Calculations on a t-ZrO$_2$ (100) slab in vacuum (P42/nmc, 8 cation layers) (3 oxygen per 37 Å² of each face exchanged for 2 fluorine apiece, indices for lattice parameters 3.6, 3.6 and 5.2 Å) with r2SCAN+rVV10 (remark: not checked against measurements; it may have no barrier to the lower form; only metastable) yield a mean bond length in cation layer 1 (counted from the face with the higher vacuum level) of 2.062 Å, a mean bond length in cation layer 2 (counted from the face with the higher vacuum level) of 2.156 Å, a mean bond length in cation layer 3 (counted from the face with the higher vacuum level) of 2.153 Å, a mean bond length in cation layer 4 (counted from the face with the higher vacuum level) of 2.161 Å, a mean bond length in cation layer 5 (counted from the face with the higher vacuum level) of 2.163 Å and a mean bond length in cation layer 6 (counted from the face with the higher vacuum level) of 2.176 Å.

Calculations on Al-doped rutile TiO$_2$ with 2 Al replacing Ti and 1 O vacancy per 8 formula units (lowest arrangement found, (110) film strained 50% of the way to the lattice of RuO2, space group Cm) with HSE06 on r2SCAN+rVV10 geometries (remark: not checked against measurements) yield a theoretical band gap of 3.85 eV.

With r2SCAN meta-GGA, we obtain for a free-standing 1.71 nm thick (0001) film of hexagonal Ru [P6$_3$/mmc, no. 194] (8 layers of atoms, upper face decorated with ordered nitrogen adatoms (7.9 nm⁻²), J ∥ [1-100], T = 300 K) (remark: not checked against measurements) a ballistic conductance per width (Fermi level shifted by -0.2 eV) of 28.1 G₀/nm, a ballistic conductance per width (Fermi level shifted by -0.1 eV) of 28.5 G₀/nm, a ballistic conductance per width (Fermi level shifted by +0.1 eV) of 29.1 G₀/nm and a ballistic conductance per width (Fermi level shifted by +0.2 eV) of 30.5 G₀/nm.

Calculations on an O atom (neighbours Ga at 1.86 Å (which has 4 O), Ga at 1.93 Å (5 O), Ga at 1.99 Å (4 O); 2.18 Å from the defect) at an O vacancy holding one H (charge -1; as H on metal; the missing O was bonded to 3 Ga; nearest metals Ga at 1.9 Å, Ga at 1.9 Å, Ga at 2.3 Å, Zn at 3.2 Å and Ga at 3.3 Å) in non-crystalline Ga-Zn oxide of metal composition Ga:Zn = 2:1 with r2SCAN meta-GGA (remark: such values missed their lab check; a learned potential made the glass; metals trap two of the electrons, and in HSE06 such forms are almost never as stable as charge +1) yield a quadrupole coupling C_Q of ¹⁷O of 6.01 MHz and a field-gradient asymmetry η of 0.42.

Calculations on the gas-phase dissociation GaMe2(iPr) → GaMe2 + iPr with r2SCAN-D4//ωB97X-D3(BJ) (remark: not checked against measurements) yield a bond dissociation energy at 0 K of 2.53 eV.

Calculations on interstitial N in rock-salt TiC [Fm-3m] (in the lowest form on its migration path) with DFT (PBEsol) (remark: a rival form or path lies close; not checked against measurements) yield a relaxation volume of 6.4 Å³.

With transition-state theory on optB88-vdW//r2SCAN+rVV10, we obtain for trimethylgallium adsorbed on a full inhibitor layer of aniline (bound by aniline + OH* → C6H6N* + H2O; 4.5 per nm²) on amorphous Al$_2$O$_3$ surface with an OH density of 7.2 nm⁻² (surface cell area 1.11 nm², p = 10 Pa) (remark: not checked against measurements; one patch of a glass that a learned potential made; the slab has a lower form; with estimated vibrations) a log10 of the equilibrium fractional coverage by the intact molecule, ignoring reactions (250 °C) of -7.9.

Calculations on Al-substituted polar orthorhombic Hf$_{0.5}$Zr$_{0.5}$O$_2$ with Al on 6.25% of cation sites and 1.56% of the O sites vacant to compensate it ((001) growth plane, +1% biaxial strain, disorder represented by a single quasi-random Hf$_{15}$Zr$_{15}$Al$_2$O$_{63}$ supercell) with DFT-LDA (remark: not checked against measurements) yield a lattice constant a of 5.230 Å, a lattice constant b of 5.027 Å and a lattice constant c of 4.972 Å.